Computed values

* Mn<sub>4</sub>HgSTe<sub>4</sub> (R3m, #160), lattice fixed to that of Mg<sub>4</sub>HgSTe<sub>4</sub>: BLYP calculated E<sub>g</sub> 0.00 eV
* MgHgTeSe (Cm, #8): HSE06 mean Se–neighbor distance (4 nearest neighbors) 2.639 Å, mean Te–neighbor distance (4 nearest neighbors) 2.807 Å